{"formula": "YNiZn4", "sg": "P-6m2", "xc": "AM05", "remark": "doubtful: it includes the strain energy of another functional's geometry", "enthalpy of formation [eV/atom]": -0.34}
{"formula": "AlAu2Sr", "sg": "#166", "xc": "MS-PBEl", "remark": "doubtful: it includes the strain energy of another functional's geometry", "enthalpy of formation [eV/atom]": -0.71}
{"formula": "Al5InN4P2", "sg": "#156", "xc": "MS1", "remark": "doubtful: it includes the strain energy of another functional's geometry", "enthalpy of formation [eV/atom]": -0.79}
{"formula": "TiZnN2", "sg": "#122", "xc": "DFT (PBEsol)", "enthalpy of formation [eV/atom]": -0.96}
{"formula": "CsScS2", "sg": "P-3m1", "xc": "OFR2", "enthalpy of formation [eV/atom]": -1.85}
{"formula": "GaZn3ScSe6", "sg": "#160", "xc": "TPSS", "remark": "doubtful: it includes the strain energy of another functional's geometry", "enthalpy of formation [eV/atom]": -0.86}
{"formula": "GaKO2", "sg": "#33", "xc": "DFT-LDA", "remark": "doubtful: it includes the strain energy of another functional's geometry", "enthalpy of formation [eV/atom]": -2.06}
{"formula": "SbS2", "sg": "#12", "xc": "r2SCAN+D3(BJ)", "enthalpy of formation [eV/atom]": -0.32}
{"formula": "AlIn2P2As", "sg": "#119", "xc": "DFT (PBEsol)", "enthalpy of formation [eV/atom]": -0.30}
{"formula": "SnZr2S2Se4", "sg": "#156", "xc": "rev-vdW-DF2", "enthalpy of formation [eV/atom]": -1.12}
{"formula": "GaIrCaSi", "sg": "#160", "xc": "optB88-vdW", "enthalpy of formation [eV/atom]": -0.65}
{"formula": "ordered Sn0.75Si0.25S2", "sg": "#81", "xc": "DFT (PBEsol)", "enthalpy of formation [eV/atom]": -0.41}
{"formula": "NiPSe", "sg": "#31", "xc": "r2SCAN+rVV10", "enthalpy of formation [eV/atom]": -0.35}
{"formula": "Pd3CoNb2", "sg": "#5", "xc": "r2SCAN meta-GGA", "enthalpy of formation [eV/atom]": -0.23}
{"formula": "ZnLiAsO4", "sg": "#82", "xc": "HSE06 hybrid DFT", "enthalpy of formation [eV/atom]": -1.67}
{"formula": "YLuO3", "sg": "#11", "xc": "MACE-MPA-0 (machine-learned potential)", "enthalpy of formation [eV/atom]": -3.59}
{"formula": "AlIn4P4As", "sg": "#119", "xc": "HSE06 hybrid DFT", "enthalpy of formation [eV/atom]": -0.40}
{"formula": "InB4P5", "sg": "#44", "xc": "DFT (PBEsol)", "enthalpy of formation [eV/atom]": -0.17}
{"formula": "ZnAu2InBa", "sg": "#119", "xc": "MACE-MPA-0 (machine-learned potential)", "enthalpy of formation [eV/atom]": -0.52}
{"formula": "K2TeO3", "sg": "#9", "xc": "MACE-MPA-0 (machine-learned potential)", "enthalpy of formation [eV/atom]": -1.64}
{"formula": "Al3Ga4Ba", "sg": "#123", "xc": "r2SCAN+SOC", "enthalpy of formation [eV/atom]": -0.26}
{"formula": "ordered Rb0.5K1.5O", "sg": "#115", "xc": "r2SCAN meta-GGA", "enthalpy of formation [eV/atom]": -1.16}
{"formula": "Ga2Al2P3Bi", "sg": "P3m1", "xc": "r2SCAN+SOC", "enthalpy of formation [eV/atom]": -0.38}
{"formula": "Pb2Cd2SSe3", "sg": "#156", "xc": "DFT (PBEsol)", "enthalpy of formation [eV/atom]": -0.42}
{"formula": "Al3Ni2", "sg": "#139", "experiment": "Al3Ni2 (P-3m1): formation enthalpy -67.5 kcal/mol (298 K)", "xc": "PET-OMat-S (machine-learned potential)", "enthalpy of formation [eV/atom]": -0.51}
{"formula": "GaAl2BP4", "sg": "P3m1", "xc": "optB88-vdW", "remark": "doubtful: it includes the strain energy of another functional's geometry", "enthalpy of formation [eV/atom]": -0.39}
{"formula": "PdAgAu6", "sg": "#65", "xc": "r2SCAN meta-GGA", "enthalpy of formation [eV/atom]": -0.08}
{"formula": "PtIr3Ge4", "sg": "#123", "xc": "DFT (PBEsol)", "enthalpy of formation [eV/atom]": -0.04}
{"formula": "SrNa2GeI6", "sg": "#146", "xc": "DFT (PBEsol)", "enthalpy of formation [eV/atom]": -1.26}
{"formula": "YAl2", "sg": "#139", "experiment": "YAl2 (Fd-3m): formation enthalpy -151 kJ/mol (298 K)", "xc": "r2SCAN meta-GGA", "enthalpy of formation [eV/atom]": -0.27}
{"formula": "AlGaIn2Sb4", "sg": "#38", "xc": "PET-OMat-S (machine-learned potential)", "enthalpy of formation [eV/atom]": -0.11}
{"formula": "ordered Hf0.5Ti0.5Ni2", "sg": "#216", "xc": "MS1", "enthalpy of formation [eV/atom]": -0.45}